Formula	Symmetry	Method	Compression modulus [GPa]
NaBaP (sodium barium phosphide)	P-62m	GGA-PBEsol	36
Na3TiF7 (sodium titanium fluoride)	R3m	GGA-PBEsol	39
Nb-Fe-Co compound Nb2Fe3Co	R-3m	GGA-PBEsol	240
Ti2CN4	P-3m1	r2SCAN meta-GGA	187
TaWSi2 (tantalum tungsten silicide)	Amm2	GGA-PBEsol	219
GaAl2As2Sb	I-4m2	GGA-PBEsol	64
Cd2Hg3S3Se2	Imm2	GGA-PBEsol	57
Fe-Ru-Cu-Al compound FeRu3Cu2Al6	I4mm	GGA-PBEsol	177
Ba-La-Pt-Bi compound BaLaPt2Bi2	P-3m1	SevenNet-0 (machine-learned potential)	50
CaCdGe	P4/nmm	GGA-PBEsol	54
Ba-Sr-Ag compound Ba2Sr2Ag	P4/mmm	GGA-PBEsol	16
W-Mo-Mn-Cr compound W3Mo6Mn2Cr	Imm2	MACE-MPA-0 (machine-learned potential)	276
BeLiVO4 (beryllium lithium vanadium oxide)	I-4	SevenNet-l3i5 (machine-learned potential)	52
Mg3ZnSn2O8 (magnesium zinc tin oxide)	R-3m	PET-OMAD-S (machine-learned potential)	154
Ga2AlPSb2	P3m1	PET-OMat-S (machine-learned potential)	52
WMoSi2 (tungsten molybdenum silicide)	Imm2	GGA-PBEsol	223